Simulation summary

| compound | symmetry | system | functional | work function Φ [eV] |
|---|---|---|---|---|
| manganese vanadium sulfide (Mn2VS4) | C2/m | (001) face, film thickness 15.6 Å | PBEsol | 5.18 |